Q: What does PBEsol give for Ca$_{4}$Se$_{3}$ [#166] (+1.5% biaxial strain parallel to (11-20))?
A: The average DOS within approximately ±0.2 eV of the Fermi level is 0.225 states/eV per atom, the ΔE vs. the undeformed cell is 3.105 meV/atom and the direction-averaged in-plane stress σ$_{ip}$ (positive for tension) is 1.201 GPa.

Q: What does LDA give for ordered Mg$_{0.5}$Zn$_{0.5}$S [#156] (remark: without LO-TO splitting)?
A: The highest Γ-point phonon frequency is 376 cm^-1.

Q: What does LDA give for KMgPO$_{4}$ [#14]?
A: The m$_{e}$* is 0.51 m₀.

Task: estimate the HSE06 result for PbLaAgSe3 [P2_1/m, No. 11] (fixed BaLaAgSe3 cell).
Answer: E$_{onset}$ (α = 10 μm⁻¹) 2.762 eV, R(589 nm) 28.87 %, 589 nm refractive index 3.317, extinction coefficient at 589 nm 0.130, 193 nm refractive index 1.496 and extinction coefficient at 193 nm 1.657

Q: What does HSE12s give for TiNi6Ga [P4/mmm]?
A: The average DOS within approximately ±0.2 eV of the Fermi level is 0.447 states/eV per atom.

Q: What does HSE06 give for Y$_{6}$WS$_{12}$ [#148] (-0.8% biaxial strain parallel to (0001))?
A: The calculated minimum direct band gap is 1.469 eV, the harmonic mean of the directional hole effective masses is 0.610 m₀, the ΔE vs. the undeformed cell is 1.256 meV/atom and the direction-averaged in-plane stress σ$_{ip}$ (positive for tension) is -1.018 GPa.

Task: estimate the HSE06 result for LiBaCoH$_{6}$ [#216].
Answer: calculated bandgap 4.38 eV

Task: estimate the r2SCAN result for Al$_{4}$Ni$_{3}$Ag [#115] (under uniaxial strain of -0.8% in the [001] direction).
Answer: average DOS within approximately ±0.2 eV of the Fermi level 0.335 states/eV per atom, ΔE vs. the undeformed cell 0.447 meV/atom and applied uniaxial stress (σ > 0 for tension) -1.211 GPa

Task: estimate the r2SCAN result for CoPtPd$_{2}$ [#47] (remark: without LO-TO splitting).
Answer: highest Γ-point phonon frequency 226 cm^-1

Q: What does PBEsol give for perovskite YGaO3 [Pnma]?
A: The atomic volume is 10.9 Å^3/atom.

Q: What does SevenNet-l3i5 (machine-learned potential) give for La$_{2}$Y$_{3}$LuO$_{9}$ [#156] (-1.6% biaxial strain parallel to (10-10))?
A: The ΔE vs. the undeformed cell is 1.312 meV/atom and the direction-averaged in-plane stress σ$_{ip}$ (positive for tension) is -0.928 GPa.

Task: estimate the rev-vdW-DF2 result for ordered NiSe$_{1.5}$S$_{0.5}$ [#12] (ordered, space group C2/m, 33% unlike pairs).
Answer: average DOS within approximately ±0.4 eV of the Fermi level 0.505 states/eV per atom and relative energy vs. the C2/m ordering with 42% heteroatomic pairs 1.435 meV/atom

Task: estimate the r2SCAN result for In$_{3}$PAs$_{2}$ [#164].
Answer: atomic volume 22.2 Å^3/atom

Task: estimate the EAM (force field) result for Ti2MoCu [Fm-3m].
Answer: modulus of rigidity (Hill average) 48.90 GPa, aggregate Young's modulus Y (VRH) 129.8 GPa, c$_{11}$ 157.9 GPa, c$_{12}$ 108.2 GPa, c$_{44}$ 76.75 GPa and Poisson's ratio from the Hill-averaged bulk and shear moduli 0.327

Q: What does PBEsol give for CoRhAs$_{2}$ [#11]?
A: The average DOS within approximately ±0.2 eV of the Fermi level is 0.604 states/eV per atom, the modulus of rigidity (Hill average) is 76.89 GPa, the aggregate Young's modulus Y (VRH) is 202.1 GPa, the Poisson's ratio from the Hill-averaged bulk and shear moduli is 0.314, the v$_{L}$ (polycrystal) is 5.560 km/s and the transverse sound velocity v$_{t}$ of the polycrystalline aggregate is 2.894 km/s.

Task: estimate the AM05 result for TiMnPd$_{6}$ [#123] (under an applied pressure of 10 GPa).
Answer: net magnetization 0.52 μB per atom